DFT results

We ran r²SCAN on HSE06 geometries on substitutional arsenic on the oxygen site in baddeleyite-type HfO2 (charge +2, spin 1/2, on the O site with 3 Hf at a mean 2.08 Å, about C1 symmetry, nucleus: Hf with 6 O at 2.02 to 2.29 Å and 1 As at 2.83 Å, 2.83 Å from the atom with the most spin) (remark: this charge is never the stable one; the isotropic part lacks core polarization) and found that its Hf-177 isotropic HFCC is 61.8 MHz and its ¹⁷⁷Hf dipolar HFC A_dip (A∥ = A_iso + 2A_dip) is 9.30 MHz.